{"compound": "B2 HfCo", "system": "Sc_Hf center, 1 in 16", "method": "GGA-PBEsol", "remark": "not the ground state; doubtful", "net spin moment of the cell [μB]": 6.44, "largest spin moment on one atom [μB]": 0.483}
{"compound": "KYS2", "space_group": "R-3m", "system": "(11-20) slab, 6.1 Å film", "method": "HSE06@PBE", "ionization energy [eV]": 4.96}
{"compound": "CuPt-ordered Ga2AsSb", "space_group": "R3m", "system": "(11-20) slab, 4.2 Å film", "method": "r2SCAN meta-GGA", "computed band gap [eV]": 1.46, "experiment": "bulk GaAs0.5Sb0.5 (alloy, F-43m): band gap 0.81 eV"}
{"compound": "antifluorite dilithium sulfide", "space_group": "Fm-3m", "system": "(1 1 1) slab, 13.2 Å film", "method": "HSE03", "computed smallest direct gap [eV]": 4.200}
{"compound": "BaSrTa2O6", "space_group": "P4/mmm", "system": "F substituting for O (site 1 of 3), 1 in 24", "method": "r2SCAN meta-GGA", "lattice constant a [Å]": 4.061, "lattice constant c [Å]": 8.174, "mean distance from the doped site to its 2 nearest neighbours [Å]": 2.141, "change in volume per atom [%]": 0.622}
{"compound": "WMoTe4", "space_group": "P-6m2", "system": "neutral Te-on-Mo antisite, 24-atom cell", "method": "rev-vdW-DF2", "mean outward shift of the defect site's first shell of neighbours [Å]": 0.288, "largest shift of a host atom [Å]": 0.662}
{"compound": "HfZrSe4", "space_group": "C2/m", "system": "sheet, 1 layer", "method": "PET-MAD-S 1.6+D3(BJ) (machine-learned potential)", "formation energy [eV/atom]": -1.48}
{"compound": "WMoSi4", "space_group": "Cmmm", "system": "(010) surface, 15.6 Å film", "method": "GGA-PBEsol", "density of states within about 0.2 eV of the Fermi level [states/eV per atom]": 0.317}
{"compound": "Zn3Al5", "space_group": "P2/m", "method": "DFT-LDA", "remark": "doubtful: the k-mesh, or the interpolation on it, may be too coarse", "density of states within about 0.4 eV of the Fermi level [states/eV per atom]": 0.318}
{"compound": "Ta4MoWC2N4", "space_group": "Cm", "method": "GGA-PBEsol", "computed band gap [eV]": 0.00}
{"compound": "NaGdO2", "space_group": "I41/amd", "system": "(0 0 1) slab, 8.0 Å film", "method": "GGA-PBE", "mean distance to the nearest neighbour [Å]": 2.294, "distance between the film's outermost nuclei [Å]": 5.721, "shortest distance between two atoms [Å]": 2.208}
{"compound": "Hf2TiVO8", "space_group": "Pm", "system": "P_O center (site 3 of 8), 1 in 16", "method": "r2SCAN meta-GGA", "remark": "doubtful: it includes the strain energy of another functional's geometry", "substitution energy [eV]": 5.14}